crystal  symmetry  system  theory  volume [Å³/atom]
MnPtZn2  P4/mmm  at 2.5 GPa  r²SCAN  14.0
Zn6SnSiNF  F-43m  -  PET-MAD-S 1.6 (machine-learned potential)  15.8
ordered ZnTe₀.₂₅S₀.₂₅Se₀.₅  Pm  ordered, space group Pm, 62% unlike pairs  GGA-PBEsol  22.8
ZrZnPbAl  Pmmm  -  PET-OMAD-S (machine-learned potential)  19.1